RhSi (space group Pnma), at stoichiometry
functional: RPBE + transition-state theory with r2SCAN vibrations
remark: the same calculation in r2SCAN missed its lab check on diffusion in compounds; a lower path may exist
Arrhenius activation energy at 300 °C of the net-transport (not tracer) diffusivity of Rh (along c): 4.83 eV
log10 of the net-transport (not tracer) diffusivity of Rh in cm²/s at 100 °C (along c): -62.3
log10 of the net-transport (not tracer) diffusivity of Rh in cm²/s at 300 °C (along c): -39.6
log10 of the net-transport (not tracer) diffusivity of Rh in cm²/s at 400 °C (along c): -33.3

Rh₂Si (space group Pnma), Rh-rich by 0.2 at.%
functional: RPBE + transition-state theory with r2SCAN vibrations
remark: the same calculation in r2SCAN missed its lab check on diffusion in compounds; a lower path may exist
Arrhenius activation energy at 300 °C of the net-transport (not tracer) diffusivity of Rh (along c): 3.17 eV
log10 of the net-transport (not tracer) diffusivity of Rh in cm²/s at 100 °C (along c): -42.4
log10 of the net-transport (not tracer) diffusivity of Rh in cm²/s at 300 °C (along c): -27.4
log10 of the net-transport (not tracer) diffusivity of Rh in cm²/s at 400 °C (along c): -23.3

RhAl (space group Pm3̄m), at stoichiometry
functional: r2SCAN + transition-state theory with r2SCAN vibrations
remark: this method missed its lab check on diffusion in compounds; a lower path may exist
Arrhenius activation energy at 300 °C of the net-transport (not tracer) diffusivity of Rh: 3.98 eV
log10 of the net-transport (not tracer) diffusivity of Rh in cm²/s at 100 °C: -56.0
log10 of the net-transport (not tracer) diffusivity of Rh in cm²/s at 300 °C: -37.2
log10 of the net-transport (not tracer) diffusivity of Rh in cm²/s at 400 °C: -32.0
prefactor of the net-transport (not tracer) diffusivity of Rh: 0.007 cm²/s
activation volume of the net-transport (not tracer) diffusivity of Rh: 1.33 atomic volumes